First-principles data

Crystal  Space group  Case  Method  Remark  Result
α-Al2O3  R-3c  Mg on Al's site next to interstitial Cu, charge -1, spin 1/2, about C3 symmetry, nucleus: O with 3 Al at 1.79 to 1.85 Å and 1 Mg at 2.20 Å, 1.79 Å from the atom with the most spin, mean of 3 alike  PBEsol on HSE06 geometries  this charge is never the stable one  ¹⁷O isotropic hyperfine coupling constant -33.8 MHz; A_dip(¹⁷O) (A∥ = A_iso + 2A_dip) -1.95 MHz; CQ(¹⁷O) 2.62 MHz; spin density integrated over the atom's Voronoi cell 0.015 electrons
monoclinic zirconium oxide  P2₁/c, no. 14  (Ta_Zr + Oᵢ) complex, charge 0, spin 1/2, about C1 symmetry, nucleus: O with 2 O at 2.03 to 2.30 Å and 3 Zr at 2.11 to 2.38 Å, part of the defect and with the most spin  HSE06  this charge is never the stable one  ¹⁷O isotropic hyperfine coupling constant -58.8 MHz; A_dip(¹⁷O) (A∥ = A_iso + 2A_dip) -94.9 MHz; CQ(¹⁷O) -8.33 MHz; quadrupole asymmetry parameter 0.25; spin density integrated over the atom's Voronoi cell 0.586 electrons; spin-up minus spin-down s occupation in the atom's PAW sphere 0.011 electrons
HfO₂ (hafnium dioxide)  Pca2₁, no. 29  (Si_Hf + Ti_Hf) complex, charge +1, spin 1/2, about C1 symmetry, nucleus: O with 3 Hf at 2.00 to 2.23 Å, 2.79 Å from the atom with the most spin  DD-PBE0 on HSE06 geometries  a lower, rearranged state exists; the electron may be partly the host's own  ¹⁷O isotropic hyperfine coupling constant -6.52 MHz; A_dip(¹⁷O) (A∥ = A_iso + 2A_dip) -6.34 MHz; CQ(¹⁷O) 1.82 MHz; spin density integrated over the atom's Voronoi cell 0.035 electrons
HfZrO4  Pc  S on O's site, polar orthorhombic phase, Hf and Zr in alternate (001) planes, charge +3, spin 1/2, on the O site with 2 Hf and 1 Zr at a mean 2.11 Å, about C1 symmetry, nucleus: O with 1 S at 2.06 Å, 2 Hf at 2.21 to 2.35 Å and 2 Zr at 2.30 to 2.37 Å, 2.06 Å from the atom with the most spin  r2SCAN on HSE06 geometries  this charge is never the stable one; in a test radical the isotropic part was over 25% off the all-electron value  ¹⁷O isotropic hyperfine coupling constant -101 MHz; A_dip(¹⁷O) (A∥ = A_iso + 2A_dip) -48.0 MHz